Calculations on AlMe2Cl adsorbed on TiN(111), with a full layer of NH in the places of the next N (coverage 1.08 per nm², intact) with RPA@PBEsol//r2SCAN+rVV10 (remark: not checked against measurements; an idealized termination; counts from the monomer, though the vapour can be largely dimers; a bond of the surface opens) yield an adsorption energy E_ads (negative = exothermic) of -1.24 eV. With r2SCAN+rVV10, we obtain for the initially bare bixbyite In2O3(111) surface after replacement of 1.7 O/nm² with F (2 F per O replaced) (1.78 nm² supercell) (remark: from a provisional projection) a pre-modification mean ICOHP of the back bonds to O that survive, at surface In that becomes bonded to 1 added F of -3.48 eV and a mean ICOHP of the intact In–O back bonds after modification, for surface In bonded to 1 added F of -3.52 eV. Calculations on the bimolecular gas-phase exchange SiHCl3 + SiH2I2 → SiCl3I + SiH3I with r2SCAN-D4//ωB97X-D3(BJ) (remark: not checked against measurements) yield an activation enthalpy ΔH‡ at 298 K for the singlet pathway from isolated reactants of 182.0 kJ mol⁻¹. With HSE, we obtain for a vacant O site near the interface of (001)-oriented monoclinic HfO2 on amorphous SiO2 (distance from interface 2 into m-HfO2: 5.9 Å, site bonded to 3 hafnium atoms) (remark: one site in one model; this method missed its lab check) a spacing of the (q/q−1) and (q+1/q) charge transition levels, U_eff = ε(q/q−1) − ε(q+1/q), at q = +1 of 0.40 eV, a spacing of the (q/q−1) and (q+1/q) charge transition levels, U_eff = ε(q/q−1) − ε(q+1/q), at q = 0 of 1.22 eV and a spacing of the (q/q−1) and (q+1/q) charge transition levels, U_eff = ε(q/q−1) − ε(q+1/q), at q = -1 of 0.16 eV. With scalar-relativistic r2SCAN, we obtain for an isolated Te⁰–Hg⁰ atom pair (lowest state found, a positive value means Hg is the positive end of the dipole) an electric dipole moment μ(r = 1.5 Å) of 1.45 D, an electric dipole moment μ(r = 1.6 Å) of 1.78 D, an electric dipole moment μ(r = 1.8 Å) of 2.30 D, an electric dipole moment μ(r = 2 Å) of 2.76 D, an electric dipole moment μ(r = 2.2 Å) of 3.18 D and an electric dipole moment μ(r = 2.4 Å) of 3.50 D. With a mean-field microkinetic model on optB88-vdW//rev-vdW-DF2 (worse than guessing on published processes), we obtain for thermal ALD of CoSi2 on Si-terminated CoSi2(111) from Co(EtCp)2, then SiHCl3, then H2 (doses: 10 Pa for 2 s then 100 Pa for 10 s then 100 Pa for 10 s, with 5 s purges) (remark: this model missed its lab check; growth from the precursor alone may be false; the model has no sink for the precursor's carbon, so any that stays limits growth; some by-products' volatility is assumed; no growth of CoSi2, with solid SiC favoured; that may be false, as this functional puts deposition too far uphill; not yet steady) a net areal density of Co atoms added per cycle at 200 °C of 0.00 atoms/nm² and a net areal density of Si atoms added per cycle at 200 °C of 0.00 atoms/nm². With r2SCAN ΔSCF on HSE06 geometries, we obtain for the mean line of the regular Si atoms inside the Si in a stack of Si(001)/SiO2/HfO2 structure with lanthanum incorporated in the gate dielectric (remark: one small model of the interface) a Si 2p BE (vs. Si VBM, calibrated to one measured line) of 99.28 eV. With r²SCAN, we obtain for Li on W's site in amorphous W2N (mean over sites) (remark: not checked against measurements; a learned potential made the glass) a substitutional defect formation energy (bulk Li and bulk W reservoirs) of 0.46 eV. Calculations on Zr2PdH2 (I4/mmm) (r2SCAN structure) with HSE yield an average carrier speed at the Fermi level of 5.08 ×10⁵ m/s. Calculations on Zn on Ru's site at the prismatic ⟨a⟩ edge dislocation in Ru (P63/mmc) (Burgers vector 1/3⟨11-20⟩, line along [0001], glide plane (1-100), one defect per 8.5 Å of line) with RPBE on PBEsol geometries (remark: the same calculation in r2SCAN missed its lab check in other metals) yield a defect–dislocation binding energy, positive for attraction of 1.09 eV. With harmonic transition-state theory on rev-vdW-DF2, we obtain for the reaction AlH2(N(CH3)2)* → AlH2* + N(CH3)2* on Al-terminated θ-CuAl2(001) (remark: this method missed its lab check on barriers) a 200 °C forward rate constant, log10(k/s⁻¹) of 3.9, a 300 °C forward rate constant, log10(k/s⁻¹) of 5.7, a 400 °C forward rate constant, log10(k/s⁻¹) of 6.9, a log10(k_rev/s⁻¹) at 300 °C, per site at unit coverages of 8.6 and a log₁₀ of the surface reaction probability per collision from the gas phase at 300 °C of 0.0. With transition-state theory on HSE06-D3(BJ)//r2SCAN+rVV10, we obtain for H2 adsorbed on a full inhibitor layer of butylphosphonic acid (bound by BuPO3H2 + OH* → PC4H10O3* + H2O; 5.4 per nm²) on amorphous Al2O3 with 7.2 OH per nm² (1.11 nm² cell, gas at 10 Pa) (remark: r2SCAN+rVV10 missed its lab check on layers' densities and losses; one patch of a glass that a learned potential made; the reference surface relaxed to a lower form; the slab has a lower form) a log10 of the equilibrium fractional coverage of the molecular (non-dissociated) precursor state at 250 °C, ignoring its reactions of -7.4.